DFT results

Within r2SCAN+D3(BJ), Sb3Se2S in P1 (remark: doubtful: it includes the strain energy of another functional's geometry) is found to have a formation energy of -0.15 eV per atom.
Within DFT-HSE06, substitutional Cd on the Cr site (Cd_Cr) in Cr4MnMgSe8 in I-4m2, no. 119 (1 in 8) is found to have a computed widest gap near the Fermi level of 0.727 eV, a computed gap between filled and empty levels of 0.000 eV, a net spin moment of the cell of 30 μB and a largest spin moment on one atom of 4.431 μB.